DFT results

| Formula | Space group | Case | Functional | Result |
|---|---|---|---|---|
| AuAgNi₂W₂ | Imma | at the lattice parameters of W₂Pt₂AgAu | r²SCAN | avg. NN distance rNN 2.665 Å; ⟨d⟩ from the Ni site to its 12 NNs 2.751 Å |
| W₄C₃ | R3̄m | at the lattice parameters of V₄C₃ | r²SCAN | avg. NN distance rNN 2.044 Å; mean radius of the first coordination shell around the tungsten site 2.060 Å |
| Ga₁₀Ni₂NbTaTi₂ | I4/mmm | at the lattice parameters of Ti₂TaNbNi₂Al₁₀ | PBEsol | avg. NN distance rNN 2.508 Å; ⟨d⟩ from the Ga site to its 12 NNs 2.792 Å |
| PdPtHf₄ | P4/mmm | +1.5% equibiaxial strain in (001), other strain components zero | r²SCAN | avg. NN distance rNN 2.893 Å; minimum first-shell coordination distance d_min of Hf 2.883 Å; largest Hf–ligand distance in the first coordination shell 3.670 Å |
| Y₂Mg | I4/mmm | +2.25% equibiaxial strain in (100), other strain components zero | r²SCAN | avg. NN distance rNN 3.329 Å; minimum first-shell coordination distance d_min of Y 3.329 Å; largest Y–ligand distance in the first coordination shell 3.929 Å |
| Co3Ni4 | R3 | +4.5% shear strain between [1-100] and [0001] | PBEsol | avg. NN distance rNN 2.392 Å; minimum first-shell coordination distance d_min of Ni 2.388 Å; largest Ni–ligand distance in the first coordination shell 2.499 Å |
| La2Ni4CoSi3 | P-4m2 | +1.8% shear strain between [100] and [001] | r²SCAN | avg. NN distance rNN 2.500 Å; minimum first-shell coordination distance d_min of Co 2.360 Å; largest Co–ligand distance in the first coordination shell 2.381 Å |
| SnZrSr₂O₆ | C2/m | at the lattice parameters of Sr₂ZrTiO₆ | r²SCAN | avg. NN distance rNN 2.114 Å; ⟨d⟩ from the Sn site to its 6 NNs 2.026 Å |
| Sn2Cd3Te5 | R-3m | on the lattice of Sn2Ge3Te5 | r²SCAN | avg. NN distance rNN 3.049 Å; ⟨d⟩ from the Cd site to its 6 NNs 3.031 Å |
| SnAg₂SiTe₄ | P1 | uniaxial [010] strain of +4.5%, laterally clamped | PBEsol | avg. NN distance rNN 2.633 Å; minimum first-shell coordination distance d_min of Te 2.483 Å; largest Te–ligand distance in the first coordination shell 3.512 Å |
| WVTa₄ | C2/m | shear strain of +1.5% between the [010] and [001] directions | r²SCAN | avg. NN distance rNN 2.745 Å; minimum first-shell coordination distance d_min of Ta 2.743 Å; largest Ta–ligand distance in the first coordination shell 3.342 Å |
| Al₄GaP₅ | I4̄m2 | at the lattice parameters of GaAl₄As₅ | HSE06 | avg. NN distance rNN 2.457 Å; ⟨d⟩ from the P site to its 4 NNs 2.458 Å |